Simulation summary

We ran HSE06 on P at the Cd position in zincblende cadmium sulfide (No. 216) (remark: this charge state isn't settled) and found that its distance from the P atom to its nearest neighbour, S (charge +3) is 2.08 Å, its displacement of the P atom from the lattice site (charge +3) is 0.02 Å, its distance from the P atom to its nearest neighbour, S (charge +1) is 2.18 Å and its displacement of the P atom from the lattice site (charge +1) is 0.11 Å.